DFT results

Q: What does r²SCAN shifted to the HSE06 gap + SOC give for tetragonal RbKMg2Bi2 [P4mm]?
A: The computed onset above band gap is 0.23 eV, the onset of direct absorption at 10 per μm is 1.86 eV, the direct absorption at 589 nm is 15 per μm and the efficiency of an ideal solar cell 0.5 μm thick by direct absorption is 9.4 %.

Task: estimate the r²SCAN+rVV10 shifted to the HSE06 gap result for monoclinic Tl2ReI2Br4 [C2/m].
Answer: computed onset above band gap 0.34 eV, onset of direct absorption at 10 per μm 2.67 eV, direct absorption at 589 nm 0.00 per μm and efficiency of an ideal solar cell 0.5 μm thick by direct absorption 10.1 %